Relaxed structures from a DFT study of these cases, among others:
- the reaction HF(g) → HF(surface, split or whole) on initially bare α-quartz SiO2(0001), closed by siloxane bridges, after adsorbing 0.7 HF per nm²
- the reaction HF(g) → HF(surface, split or whole) on initially bare α-quartz SiO2(0001), closed by siloxane bridges, after adsorbing 1.4 HF per nm²
- the removal of one surface atom as H2O(g) on initially bare α-quartz SiO2(0001), closed by siloxane bridges, after adsorbing 1.4 HF per nm²
- the reaction HF(g) → HF(surface, split or whole) on initially bare α-quartz SiO2(0001), closed by siloxane bridges, after adsorbing 2.8 HF per nm²
- the removal of one surface atom as SiF4(g) on initially bare α-quartz SiO2(0001), closed by siloxane bridges, after adsorbing 2.8 HF per nm²
- the removal of one surface atom as H2O(g) on initially bare α-quartz SiO2(0001), closed by siloxane bridges, after adsorbing 2.8 HF per nm²
- the reaction HF(g) → HF(surface, split or whole) on initially bare α-quartz SiO2(0001), closed by siloxane bridges, after adsorbing 3.5 HF per nm²
- the removal of one surface atom as H2O(g) on initially bare α-quartz SiO2(0001), closed by siloxane bridges, after adsorbing 3.5 HF per nm²

They can include metastable forms and reference structures, such as a clean host or a free molecule. Learned potentials proposed many of the starting structures, and made any amorphous part.

The surface at one coverage (F10H24O77Si35), relaxed in r2SCAN+rVV10 with the first 56 atoms held:
146
Lattice="12.8783 0 0 -6.4392 11.153 0 0 0 27" pbc="T T F"
O 4.898 0.035 2
H 0.004 0.703 2.009
O 0.299 1.628 2
H 8.283 2.296 2.009
O 8.578 3.221 2
H 3.683 3.89 2.009
O 3.978 4.815 2
H -0.916 5.483 2.009
O -0.621 6.408 2
H 7.363 7.076 2.009
O 7.658 8.001 2
H 2.764 8.669 2.009
O 3.058 9.595 2
H -1.836 10.263 2.009
H 6.634 0.006 2.192
H 2.035 1.599 2.192
H 10.314 3.192 2.192
H 5.714 4.786 2.192
H 1.115 6.379 2.192
H -3.484 7.972 2.192
H 4.794 9.565 2.192
O 7.541 0.274 2.441
O 2.942 1.867 2.441
O -1.658 3.46 2.441
O 6.621 5.053 2.441
O 2.022 6.647 2.441
O -2.578 8.24 2.441
O 5.701 9.833 2.441
Si 4.106 0.968 3.098
Si -0.493 2.562 3.098
Si 7.786 4.155 3.098
Si 3.187 5.748 3.098
Si -1.413 7.341 3.098
Si 6.866 8.935 3.098
Si 2.267 10.528 3.098
O 9.677 0.513 3.697
O 5.077 2.107 3.697
O 0.478 3.7 3.697
O 8.757 5.293 3.697
O 4.157 6.887 3.697
O -0.442 8.48 3.697
O -5.042 10.073 3.697
O -0.869 1.538 4.291
O 7.41 3.131 4.291
O 2.81 4.724 4.291
O -1.789 6.317 4.291
O 6.49 7.911 4.291
O 1.891 9.504 4.291
O -2.709 11.097 4.291
Si 10.744 0.739 4.89
Si 6.144 2.333 4.89
Si 1.545 3.926 4.89
Si -3.054 5.519 4.89
Si 5.225 7.113 4.89
Si 0.625 8.706 4.89
Si -3.974 10.299 4.89
O 6.639 0.921 5.492
O 2.04 2.525 5.522
O 10.329 4.11 5.489
O 5.717 5.705 5.502
O 1.124 7.298 5.492
O -3.465 8.89 5.484
O 4.8 10.476 5.482
O 10.046 1.574 6.086
O 5.457 3.169 6.091
O 0.837 4.769 6.078
O 9.124 6.366 6.085
O 4.482 7.936 6.059
O -0.07 9.547 6.09
O -4.671 11.139 6.08
Si 1.717 1.468 6.708
Si 9.996 3.071 6.68
Si 5.397 4.662 6.695
Si 0.8 6.259 6.687
Si -3.801 7.866 6.69
Si 4.432 9.428 6.657
Si -0.126 11.042 6.693
O 2.952 9.714 7.234
O 4.854 0.162 7.321
O 0.24 1.727 7.31
O 8.523 3.341 7.278
O 3.928 4.889 7.319
O -0.659 6.536 7.317
O 7.62 8.173 7.304
O 7.401 0.1 7.879
O 2.797 1.648 7.902
O -1.808 3.261 7.873
O 6.494 4.873 7.869
O 1.895 6.443 7.863
O -2.712 8.051 7.869
O 5.476 9.572 7.867
Si 4.127 0.979 8.513
Si -0.493 2.56 8.485
Si 7.823 4.185 8.463
Si 3.202 5.738 8.49
Si -1.396 7.372 8.488
Si 6.843 8.97 8.481
Si 2.29 10.541 8.452
O -5.116 10.179 9.021
O 9.747 0.483 9.055
O 5.1 2.163 9.071
O 0.493 3.702 9.061
O 8.825 5.295 9.055
O 4.199 6.864 9.059
O -0.408 8.515 9.072
O -0.867 1.589 9.718
O 7.447 3.186 9.68
O 2.798 4.769 9.721
O -1.763 6.377 9.706
O 6.512 7.929 9.678
O 1.937 9.531 9.668
O 3.86 0.003 9.751
H -5.472 10.636 9.794
Si 10.847 0.61 10.239
Si 6.232 2.29 10.199
Si 1.567 3.883 10.249
Si 0.708 8.668 10.214
Si -3.025 5.562 10.274
Si 5.268 7.095 10.251
F 6.805 0.884 10.625
F 1.25 7.251 10.643
F 2.171 2.484 10.673
F 5.804 5.683 10.734
O 5.138 10.421 10.704
O -2.453 4.275 11.042
H 4.745 9.642 11.142
O -2.752 8.965 11.181
Si -2.981 10.547 11.172
F 9.045 6.471 11.307
H -3.443 8.333 11.4
F 10.1 1.275 11.471
F 5.659 2.922 11.523
O 4.607 7.888 11.491
F 0.126 9.325 11.509
H -0.071 4.579 11.591
O 0.894 4.566 11.554
F -4.472 10.912 11.561
H 9.796 3.836 11.666
H 3.909 7.399 12.001
F 4.359 0.096 12.255
H 2.08 6.017 12.338
H 8.599 2.292 12.588
H 7.676 3.519 12.64
O 8.595 3.246 12.724
O 2.822 6.43 12.806
H 3.189 5.736 13.361
